DFT-LDA run on Ir2AgRu4 (Imm2), on the lattice of Ni2AgRu4 finished: average DOS within approximately ±0.2 eV of the Fermi level = 0.879 states/eV per atom
DFT-LDA run on tetragonal Ag7 Au2 (I4/mmm) (remark: doubtful) finished: average DOS within approximately ±0.2 eV of the Fermi level = 0.232 states/eV per atom
GGA-PBEsol run on monoclinic ordered Y2Se0.5Te2.5 (C2/m), +2.4% biaxial strain in the (010) plane finished: average DOS within approximately ±0.2 eV of the Fermi level = 0.154 states/eV per atom, strain energy per atom = 7.424 meV atom⁻¹, avg. in-plane stress (+ = tension) = 1.512 GPa
sX-LDA run on ruthenium metal, +0.8% biaxial strain in the (0001) plane finished: average DOS within approximately ±0.2 eV of the Fermi level = 0.668 states/eV per atom, mean Fermi speed = 8.759 10⁵ m/s